Computed values

Ni2PtRuGe2 (P4mm, tetragonal) | HSE12s | DOS within ~0.2 eV of EF: 0.218 states/eV per atom | spin polarization P close to the Fermi level: -55.55 % | highest spin moment of any atom: 1.214 Bohr magnetons
Zr4AsN2S (P-6m2, hexagonal) | revTPSS | DOS within ~0.2 eV of EF: 0.378 states/eV per atom
Si2Te3S (Cm) | RPA@r2SCAN | ΔEf: -0.24 eV/atom
Heusler InCu2Sc, +2% biaxial strain in the (001) plane | HSE | theoretical electronic band gap: 0.00 eV